First-principles data

Rh2Al5 [P63/mmc], Zn substituting for Rh (12-fold site), 1 in 8
functional: r2SCAN+SOC
energy of substitution: 3.54 eV